Computed values

[r2SCAN+U+rVV10] CsTl2VCl6 (R-3): magnetisation μ_0M = 0.075 T
[r2SCAN meta-GGA] Fe2Nb3 (#123): magnetisation μ_0M = 0.35 T, P(E_F) = 43 %
[r2SCAN+U] VMnRbO4 (#173): magnetisation μ_0M = 0.24 T
[r2SCAN meta-GGA] IrRuF6 (#148): magnetisation μ_0M = 0.12 T
[r2SCAN meta-GGA] Ga2Ni3Yb (#191): magnetisation μ_0M = 0.031 T, P(E_F) = -57 %
[r2SCAN meta-GGA] Ce3NiPt2Pb2Sn (Amm2): magnetisation μ_0M = 0.17 T, P(E_F) = 42 %
[r2SCAN+U] MoZrCeO6 (#102): magnetisation μ_0M = 0.19 T
[r2SCAN meta-GGA] Rh3Ni3Sc2 (#47): magnetisation μ_0M = 0.27 T, P(E_F) = -26 %
[r2SCAN meta-GGA] VCr (Pm-3m): magnetisation μ_0M = 0.33 T, P(E_F) = -66 %
[r2SCAN+U] MnMg14CuO16 (#47): magnetisation μ_0M = 0.16 T, P(E_F) = 100 %
[r2SCAN meta-GGA] IrFe4Nb (#216): magnetisation μ_0M = 1.49 T, P(E_F) = -53 %
[r2SCAN meta-GGA] Zn8Zr3Y (#156): magnetisation μ_0M = 0.26 T, P(E_F) = 5 %
[r2SCAN meta-GGA] Zn3Sc2Ge (#69): magnetisation μ_0M = 0.053 T, P(E_F) = 1 %
[r2SCAN+U] PuRbFr2Cl6 (#225): magnetisation μ_0M = 0.15 T
[r2SCAN meta-GGA] Co4LaNaP4 (#123): magnetisation μ_0M = 0.19 T, P(E_F) = 14 %
[r2SCAN+rVV10] Bi2Sr6AsS (#14): magnetisation μ_0M = 0.031 T, P(E_F) = 92 %